C16H11N3 [No. 2], under 2 GPa by PBE0 → calculated VBM–CBM gap 3.0 eV
Ga4NPAs2 [I-42m] by HSE06 → calculated VBM–CBM gap 0.8 eV
ScGeBiTe4, sheet, +1% biaxial strain in its plane by HSE06 → calculated VBM–CBM gap 1.2 eV
C14H8Se2 [No. 14] by HSE12 → calculated VBM–CBM gap 3.4 eV